r2SCAN+rVV10 gives NbSb<sub>5</sub>O<sub>6</sub> (space group I4/mmm) an electronic density of states near the Fermi level (within about 0.4 eV) of 0.212 states/eV per atom. DFT (PBE) predicts that a neutral N-site vacancy (V<sub>N</sub>) in Nb<sub>2</sub>CN (space group Pmmn) (supercell size: 32 atoms) has an electronic density of states near the Fermi level (within about 0.4 eV) of 0.402 states/eV per atom. DFT (PBEsol) gives Sb at the Sn position (Sb<sub>Sn</sub>) (site 2 of 3) in ordered Sn<sub>0.5</sub>Ge<sub>0.5</sub> (space group P3m1) (substitution level 1/12) an electronic density of states near the Fermi level (within about 0.4 eV) of 0.182 states/eV per atom. DFT (PBE) gives Pd2TeS3 (space group P21) an electronic density of states near the Fermi level (within about 0.4 eV) of 0.596 states/eV per atom.